Simulation summary

Formula, Symmetry, Theory, ΔH_f [eV/atom]
orthorhombic UIBr2, #63, r2SCAN+rVV10, -1.59
tetragonal La2Ag3AuZn4, #115, r2SCAN, -0.33